{"formula": "AgCuGeHgS4", "sg": "I-4, #82", "xc": "hybrid DFT (HSE06)", "computed band gap [eV]": 1.04}